| formula | symmetry | system | observed | method | remark | result |
|---|---|---|---|---|---|---|
| Sc5ZrN6 | C2/m | - | - | r2SCAN meta-GGA | - | bulk modulus 222 GPa |
| monoclinic ordered Mg0.5Zn0.5Se2 | P21/c | (100)-oriented surface | - | r2SCAN meta-GGA | - | E_surf 0.33 J/m^2 |
| hexagonal CRe2 | P63/mmc | (10-11)-oriented surface | - | r2SCAN meta-GGA | - | electron work function 5.07 eV |
| monoclinic B7F64FeSb8 | Pm | (10-1)-oriented surface | - | r2SCAN+rVV10 | perhaps lowered by a distortion | E_surf 0.16 J/m^2 |
| Hf13Mo3N16 | R3m | - | - | r2SCAN meta-GGA | - | ρ 12.95 g/cc; energy above the convex hull of competing phases 102 meV/atom; cohesive energy per atom 7.13 eV/atom; total DOS at the Fermi energy 0.30 per eV per atom |
| tetragonal Ba2Sb | I4/mmm | - | density = 5.23 g/cm³ (La2Sb type, X-ray diffraction) | r2SCAN+rVV10 | - | ρ 5.14 g/cc; energy above the convex hull of competing phases 23 meV/atom; cohesive energy per atom 3.50 eV/atom; total DOS at the Fermi energy 0.44 per eV per atom |
| tetragonal Be3Hf2O7 | P-421m | - | - | r2SCAN meta-GGA | - | shear modulus G 118 GPa; E-modulus 298 GPa |
| monoclinic BiLi2O6Sb | P2/c | - | - | r2SCAN meta-GGA | - | E_form -1.59 eV/atom |
| rhombohedral O8Pa3Tl | R-3m | - | - | r2SCAN+rVV10 | - | E_form -3.51 eV/atom |
| rhombohedral MgNi7O16Sn4 | R-3m | - | - | HSE06 hybrid DFT | - | E_form -1.62 eV/atom |
| Hg5In2Te8 | I-4m2 | - | - | r2SCAN+rVV10 | - | net magnetization 0.00 μB per atom |
| TiZnGa2 | P4/mmm | (101) surface | - | r2SCAN meta-GGA | - | electron work function 4.10 eV |